DFT results

transition-state theory on optB88-vdW//r2SCAN+rVV10 (no better than guessing on published processes) predicts that the initial uptake of bis(ethylcyclopentadienyl)ruthenium after the inhibitor butylphosphonic acid (100 Pa; a full layer wherever it stays) on Cu2O(100) representing native copper oxide (bridging OH density 5.6 nm⁻²) versus methyl-functionalized a-SiO2 representing SiOCH (Si-CH3 density 2.8 nm⁻², OH density 1.4 nm⁻²) (at 10 Pa precursor) (remark: r2SCAN+rVV10 missed its lab check on sticking probabilities; first steps on ideal surfaces, not a film's selectivity; one patch of a glass that a learned potential made; the slab may have a lower form; this approach missed its lab check on selectivity; uptake on oxidised Cu is rough) has a decades of uptake selectivity, oxidised Cu over SiOCH, at 150 °C of -81.2, a decades of uptake selectivity, oxidised Cu over SiOCH, at 250 °C of -65.8 and a decades of uptake selectivity, oxidised Cu over SiOCH, at 350 °C of -55.2.